At the r2SCAN ΔSCF level, an In atom (with a share of the trapped electrons; neighbours O at 2.18, 2.29, 2.35 and 2.51 Å; nearest metal Zn at 2.63 Å; 2.6 Å from the defect) at interstitial H (charge -1; as a hydroxyl; nearest metals Zn at 2.5 Å, In at 2.5 Å, Zn at 2.5 Å, In at 2.6 Å and Zn at 2.6 Å) in a-InGaZnO4 cooled at a rate of 3 × 10¹² K/s (remark: not checked against measurements; a learned potential made the glass; it may ionize in a larger cell; metals trap two of the electrons, and in HSE06 such forms are almost never as stable as charge +1; includes a lasting rearrangement of the glass; without the cell's charged background, about 0.2 eV higher per unit of positive charge) shows an In 3d chemical shift in binding energy, referenced to the average of all In sites in the defect-free film of -0.37 eV. According to LAK ΔSCF on r2SCAN geometries, an In atom (with a share of the trapped electrons; neighbours O at 2.18, 2.20, 2.30 and 2.38 Å; nearest metal Ga at 2.70 Å; 1.98 Å from the defect) at an O vacancy (charge 0; the missing O was bonded to 1 In and 3 Ga; nearest metals Ga at 1.4 Å, In at 2.0 Å, Ga at 2.3 Å, Ga at 2.6 Å and Ga at 3.5 Å) in amorphous phase of In-Ga-Zn-O with 1:2:1 cation stoichiometry (remark: not checked against measurements; a learned potential made the glass) has an In 3d chemical shift in binding energy, referenced to the average of all In sites in the defect-free film of -0.06 eV.